Computed values

With r2SCAN, we obtain for a (001)-oriented surface of Ti-V-Al compound Ti2VAl3 (No. 65) (Ti2V-terminated, with 3 Al beneath and, on the other side, terminated by 3 Al, with Ti2V beneath) an average surface formation energy of 2.34 J/m2 and an isotropic part of the mean tensile surface stress of 1.0 N/m.

Calculations on Ga on Si's site next to a vacancy of C in 4H-SiC (P63mc) with r2SCAN yield a binding energy of the complex (Ga_{Si}⁻ + Vac_{C}²⁺ → (Ga_{Si}–Vac_{C})⁺, energy cost of separating the pair) of 1.86 eV, a binding energy of the complex (Ga_{Si}⁻ + Vac_{C}⁺ → (Ga_{Si}–Vac_{C})⁰, energy cost of separating the pair) of 1.43 eV and a binding energy of the complex (Ga_{Si}⁻ + Vac_{C}⁰ → (Ga_{Si}–Vac_{C})⁻, energy cost of separating the pair) of 0.76 eV.

Calculations on a (111)-oriented surface of SnSiF6 (No. 225) (terminated by half a layer of Sn, with 3 F beneath, from the bulk band edges) with r2SCAN yield an E_vac − E_VBM of 7.5 eV.

With r2SCAN+U, we obtain for a (10-10)-oriented surface of strontium zinc nickel fluoride (SrZnNiF6) (No. 163) (terminated by 4 F, with ZnNi beneath) a theoretical band gap energy at the crystal face of 4.27 eV.

Calculations on a (110)-oriented surface of rubidium bismuth selenide (Rb3BiSe3) (No. 198) (Se-terminated, with Rb beneath) with r2SCAN+rVV10 yield an occupied surface-state energy relative to the VBM of 0.49 eV and a mean in-plane tensile surface stress of -0.1 N/m.

With r2SCAN with HSE06 band edges, we obtain for interstitial H in AlAsO4 (P3121) a 0–0 transition energy for hole capture starting from charge state 0 of 4.16 eV, a reorganisation energy λ for hole capture by a centre of charge 0 of 2.32 eV, a PL peak position for radiative hole capture by the 0 charge state of 1.84 eV and an emission FWHM at 300 K for hole capture in charge state 0 of 0.93 eV.

With PBE0, we obtain for Vac_{Ga}-Zn_{Ga} in InGaZnO4 (IGZO) (No. 10) (ordered alloy) (remark: Zn_Ga–v_Ga(+1) can rearrange into a lower defect; the host may rearrange around Zn_Ga–v_Ga(+1); the host may rearrange around v_Ga(0); v_Ga can rearrange into a lower defect) a binding energy of the complex (Zn_{Ga}⁺ + Vac_{Ga}⁰ → (Zn_{Ga}–Vac_{Ga})⁺, energy cost of separating the pair) of 1.53 eV.

With HSE06, we obtain for Li_{i}-P_{N} in GaN (gallium nitride) a magnetic moment (q = +1) of 0 μ_B.